{"formula": "YF3", "sg": "Fm-3m", "case": "at the lattice parameters of BiF3", "xc": "LDA", "directionally averaged hole effective mass (harmonic mean) [mₑ]": 2.507}
{"formula": "Ga2Al2P3As", "sg": "Cm", "case": "+1.5% uniaxial strain along [001]", "xc": "PBE", "directionally averaged hole effective mass (harmonic mean) [mₑ]": 0.288, "E_strained − E_unstrained [meV per atom]": 1.764, "uniaxial stress (tension positive) [GPa]": 1.811}
{"formula": "TiO2", "sg": "Fd-3m", "case": "under an applied pressure of 4.5 GPa", "xc": "MS2", "remark": "doubtful", "directionally averaged hole effective mass (harmonic mean) [mₑ]": 1.359, "measured": "TiO2 (anatase, I41/amd) at ambient pressure: hole mass = 0.8 m_e"}
{"formula": "Ba2ZrTiO6", "sg": "Fm-3m", "case": "-1.5% strain along [110], no Poisson relaxation", "xc": "rev-vdW-DF2", "remark": "doubtful", "directionally averaged hole effective mass (harmonic mean) [mₑ]": 1.140}
{"formula": "BeSrF4", "sg": "Pmmn", "xc": "rev-vdW-DF2", "remark": "doubtful", "directionally averaged hole effective mass (harmonic mean) [mₑ]": 4.476}
{"formula": "InGa5Te6", "case": "freestanding sheet, ε_biax = -2.4% in plane", "xc": "LDA", "directionally averaged hole effective mass (harmonic mean) [mₑ]": 0.363}
{"formula": "InGa3AlP5", "sg": "R3m", "case": "+2.25% biaxial strain in the (0001) plane", "xc": "r2SCAN", "directionally averaged hole effective mass (harmonic mean) [mₑ]": 0.270, "E_strained − E_unstrained [meV per atom]": 12.01, "average in-plane stress (tensile positive) [GPa]": 3.857}
{"formula": "Ba3Sn2TiO9", "sg": "P4/mmm", "case": "(100)-plane biaxial strain: -0.8%", "xc": "r2SCAN", "remark": "doubtful", "directionally averaged hole effective mass (harmonic mean) [mₑ]": 1.846}
{"formula": "RbOH", "sg": "Cmcm", "xc": "r2SCAN", "directionally averaged hole effective mass (harmonic mean) [mₑ]": 2.028}
{"formula": "WTe2", "case": "freestanding sheet, ε_biax = +0.75% in plane", "xc": "PBE+SOC", "directionally averaged hole effective mass (harmonic mean) [mₑ]": 0.272, "E_strained − E_unstrained [meV per atom]": 1.202, "average in-plane stress (tensile positive) [N/m]": 0.734}
{"formula": "ordered MgS0.5Se0.5", "sg": "P3m1", "case": "under an applied pressure of 2 GPa", "xc": "mBJ", "remark": "doubtful", "directionally averaged hole effective mass (harmonic mean) [mₑ]": 0.839}
{"formula": "ordered In0.5Ga0.5P", "sg": "Cm", "case": "under an applied pressure of 1 GPa", "xc": "r2SCAN", "directionally averaged hole effective mass (harmonic mean) [mₑ]": 0.214}